DFT results

Crystal, Symmetry, System, Method, Remark, Result
amorphous Ga2O3, -, "Ga atom (bonded to 4 O; 3.58 Å from the defect) at interstitial H (charge +1; as a hydroxyl; nearest metals Ga at 2.4 Å, Ga at 2.5 Å, Ga at 2.6 Å, Ga at 2.7 Å and Ga at 3.2 Å)", r²SCAN, "such values missed their lab check; a learned potential made the glass; the sign means little, as η is near 1", C_Q (e²qQ/h) of ⁷¹Ga -16.9 MHz; electric field gradient asymmetry parameter 0.98
an isolated pair of neutral F and Ru atoms, -, lowest electronic state found, scalar-relativistic r²SCAN, -, highest occupied one-electron energy level at an internuclear separation of 0.2 Å -4.81 eV; highest occupied one-electron energy level at an internuclear separation of 0.25 Å -4.63 eV; highest occupied one-electron energy level at an internuclear separation of 0.3 Å -4.51 eV; highest occupied one-electron energy level at an internuclear separation of 0.35 Å -4.60 eV; highest occupied one-electron energy level at an internuclear separation of 0.4 Å -4.82 eV; highest occupied one-electron energy level at an internuclear separation of 0.45 Å -5.03 eV
a-SiO2 with an OH site density of 4.1 sites/nm², -, "reaction O-H* + MoCl5 → O-MoCl4* + HCl at a full inhibitor layer of pinacolborane (bound by HBpin + H* → BC6H12O2* + H2; 2.8 per nm²), 1.45 nm² cell", HSE06-D3(BJ)//r²SCAN+rVV10, not checked against measurements; one patch of a glass that a learned potential made; the reference layer relaxed to a lower form; the slab has a lower form, "transition-state energy relative to the separated reactants 1.68 eV; ΔE‡ (from the adsorbed state) 2.43 eV; ΔETS, inhibited minus uninhibited surface, each at its best site 2.19 eV; reaction energy with the products still adsorbed, referenced to the separated reactants 1.42 eV; reaction energy between isolated reactants and isolated products 1.44 eV"
"Se–Ru pair (neutral atoms, isolated)", -, "lowest electronic state found, spin-unrestricted", scalar-relativistic r²SCAN, -, number of excess majority-spin electrons at a distance of 1.4 Å 0.00; number of excess majority-spin electrons at a distance of 1.5 Å 0.00; number of excess majority-spin electrons at a distance of 1.6 Å 0.00; number of excess majority-spin electrons at a distance of 1.8 Å 4; number of excess majority-spin electrons at a distance of 2 Å 4
amorphous In-Ga-Zn oxide (In:Ga:Zn = 4:1:1), -, "Zn atom (bonded to 4 O; 3.36 Å from the defect) at interstitial H (charge -1; as H on metal; nearest metals In at 1.9 Å, In at 2.1 Å, In at 2.9 Å, In at 3.0 Å and Zn at 3.4 Å)", r²SCAN, such values missed their lab check; a learned potential made the glass; usually not the lowest form at this charge, nuclear quadrupole coupling constant C_Q of ⁶⁷Zn 32.1 MHz; electric field gradient asymmetry parameter 0.64
oxygen vacancy (V_O) close to the interface between amorphous Al2O3 and amorphous InGaZnO4, -, "5.1 Å into the amorphous Al2O3 from interface 1, total charge +1, reaction: H in the O vacancy → the vacancy + H on a nearby anion", r²SCAN + transition-state theory with a kT/h prefactor, one path at one site in one model; not checked against measurements, "log10 kf (kf in s⁻¹, ZPE-corrected) at 125 °C -16.5; log10 kf (kf in s⁻¹, ZPE-corrected) at 400 °C -4.3; log10(k_reverse [s⁻¹]) at 125 °C, incl. ZPE 7.2; log10(k_reverse [s⁻¹]) at 400 °C, incl. ZPE 9.8"
single Ta_Al defect in the first atomic layer of RhAl(110) (Al/Rh termination), -, -, r²SCAN+rVV10 on rescaled rev-vdW-DF2 geometries, the same calculation in rev-vdW-DF2 missed its lab check on pure metals, "substitution energy E_sub (Ta on the Al site, elemental solid reference states) 1.41 eV; solute segregation energy (zero at the corresponding site 4.3 Å deep, negative where this site is more stable) -0.25 eV"
TaCl4, C2/m, -, rev-vdW-DF2, on a k-mesh that can miss the band edges, calculated band gap 1.08 eV
InP, F-43m, "slip by 1/6[11-2] on (111), in the glide set, with 2×10²⁰ free holes per cm³", r²SCAN, not checked against measurements, "γ_usf with in-plane atomic positions held fixed and relaxation along the plane normal 1053 mJ/m²; normalized displacement at the GSFE curve maximum, with atoms relaxed only normal to the fault plane 0.5; peak restoring shear stress from the GSFE curve, normal-only relaxation 14.03 GPa; generalized stacking fault energy (GSFE) at the end of the slip path, relaxed only normal to the fault plane 19.2 mJ/m²"
"Si(100)-(2×1), with one H on each dimer atom", -, "reaction [C4H9O3P]H* + HfCl4 → [C4H9O3P]HfCl3* + HCl at a full inhibitor layer of butylphosphonic acid (bound by BuPO3H2 + H* → PC4H10O3* + H2; 5.1 per nm²), 1.18 nm² cell", ωB97M-V//r²SCAN+rVV10, "not checked against measurements; from a constrained structure, not a true saddle; the products lie above the transition state", transition-state energy relative to the separated reactants 1.01 eV
"trivalent Si (bonded to one Ge, one O and one Si) with added S near the interface of the HfO2/SiO2 gate dielectric with strained Si0.75Ge0.25(001) lattice-matched to Si", -, "0.6 Å into the Si0.75Ge0.25 from interface 1, the upper (001) face of Si0.75Ge0.25 against SiO2", HSE, one site in one model; the passivant also bonds to other atoms; the defect moves or rebonds away from this site, "total spin magnetic moment (q = +1) 0.00 μB; shortest bond length of the S atom, to Si, charge state +1 2.058 Å; net atomic charge on the S atom from IAO population analysis, charge state +1 -0.36 e"
interstitial O in amorphous Ga-Zn oxide (Ga:Zn = 1:2), -, "at a site where it rests at charge 0 as a peroxide ion, with O bonded to Zn at 1.97 Å, Zn at 2.04 Å, Zn at 2.20 Å, and O bonded to Zn at 2.01 Å, Ga at 2.20 Å, Zn at 2.50 Å", r²SCAN, "a learned potential made the glass; not checked against measurements, and a related check on crystals missed; the RPA puts such levels lower in energy; one site in one model; includes a lasting rearrangement of the glass", charge-state transition level (0/-2) under the CBM 0.73 eV
gas-phase reaction Ge(iPr)Cl3 → GeHCl3 + propene, -, -, PBE0-D3(BJ), -, absolute value of the TS imaginary frequency 779 cm⁻¹; TS C-H bond distance (cleaving bond) 1.808 Å; TS Ge-C bond distance (cleaving bond) 2.103 Å; TS Ge-H bond distance (bond being made) 1.638 Å
"O-precovered Ru(0001) (0.25 ML, hcp sites, 2×2)", -, "Si atom (bonded to 2 Cl, and to O and Ru of the surface) of intact adsorbed SiCl2, coverage 0.99 per nm²", r²SCAN ΔSCF on r²SCAN+rVV10 geometries, not checked against measurements; a bond of the surface opens, "shift in Si 2p3/2 core ionisation energy (binding energy plus adsorbate-free surface work function) relative to silicon attached to 2 Cl in SiCl2 gas -3.19 eV; silicon 2p3/2 chemical shift (initial-state part, relative to silicon bonded to 2 Cl in SiCl2 vapour, after adding the work function of the surface without adsorbates) 0.03 eV; screening contribution to the Si 2p3/2 binding energy shift with respect to Si bound to 2 Cl in gaseous SiCl2, with the work function of the adsorbate-free surface added -3.22 eV"
Al(CH3CH(CH2)CH3)I* → AlI* + CH3CH(CH2)CH3* on the Al/Sc-terminated Al3Sc(111) surface, -, -, optB88-vdW//rev-vdW-DF2, this method puts whole depositions too far uphill, energy of reaction with all species adsorbed separately 0.51 eV
bare Cu(111) surface, -, "O atom (bonded to C and Hf; one of 2 alike) of intact adsorbed Hf(OMe)4, coverage 1.14 per nm²", r²SCAN+rVV10, -, interatomic distance between bonded O and C atoms 1.41 Å; interatomic distance between bonded O and Hf atoms 1.94 Å; height h above the top non-H atom of the adsorbate-free slab 4.1 Å